First-principles data

dissociation of adsorbed Hacac into adsorbed acac and H on Mo(321), Hacac: acetylacetone (enol), acac: acetylacetonate by RPBE//rev-vdW-DF2 → activation barrier from the adsorbed reactant 0.59 eV, energy of the transition state relative to the gas-phase reactant -0.81 eV
O₂* → 2 O* on acac-precovered Rh(111) (1.3 acac/nm²), 1.57 nm² cell, acac: acetylacetonate by rev-vdW-DF2 (remark: this method missed its lab check on clean surfaces' barriers) → activation barrier from the adsorbed reactant 0.05 eV, reverse activation barrier from the separately adsorbed products 2.70 eV
N₂H₄* → NH₂NH* + H* on Ru(101̄5) by optB88-vdW//rev-vdW-DF2 (remark: the same calculation in rev-vdW-DF2 missed its lab check) → activation barrier from the adsorbed reactant 0.71 eV, energy of the transition state relative to the gas-phase reactant -1.28 eV
H abstraction from NH₃* forming NH₂* and H* on Ir(111) functionalized with 3.1 acac per nm², 1.61 nm² cell, acac: acetylacetonate by optB88-vdW//rev-vdW-DF2 (remark: the same calculation in rev-vdW-DF2 missed its lab check on clean surfaces' barriers; the layer rearranges into a higher form than its reference, and a lower one may exist; the layer has a lower arrangement that the search missed; the layer rearranges into a lower form than its reference; the search may have missed a lower arrangement of the layer) → activation barrier from the adsorbed reactant 1.21 eV